crystal & space group & case & functional & remark & result & observed \\
\hline
La3Pd20Si6 & Fm-3m & - & r²SCAN & - & density 9.54 g/cm³; formation energy with respect to competing phases -28 meV per atom; cohesion energy 5.01 eV per atom; electronic density of states at the Fermi level N(EF) 0.38 per eV per atom & - \\
t-ZrO2 (103) surface & - & - & r2SCAN+rVV10 & - & γ_surf 1.55 J/m² & ZrO2 (tetragonal, P42/nmc): mean surface energy 0.9 J/m² (nanostructure, surface enthalpy, nanocrystalline samples, area from XRD crystallite size, oxide melt solution calorimetry) \\
HfTeO5 & Cc & (110) surface & r²SCAN & may be polar & γ_surf 1.26 J/m² & - \\
InAlSe3 & P61, hexagonal & - & r²SCAN & - & mean atomic volume 27.3 Å^3/atom & - \\
MnFe5Co6 & Immm, orthorhombic & - & r²SCAN & - & bulk modulus K 200 GPa & - \\
Mo3Se4 & P63/m, hexagonal & - & r2SCAN+rVV10 & the magnetic order is undecided & maximum magnetic moment on an individual atom 0.32 μ_B; saturation magnetic polarisation Js 0.04 T; absolute DOS spin polarization at EF 26 %; ferromagnetic stabilization energy relative to the lowest competing magnetic order -1 meV per magnetic atom & - \\
Mg2SeS & I-42d, tetragonal & - & HSE06 & - & calculated lowest direct bandgap 4.00 eV; calculated band gap in the presence of spin-orbit coupling 3.93 eV & - \\
mullite-type Al5O6(BO3) & - & (100)-oriented surface & r²SCAN & - & ionization potential (semilocal DFT) 7.92 eV; semilocal EA 2.29 eV & - \\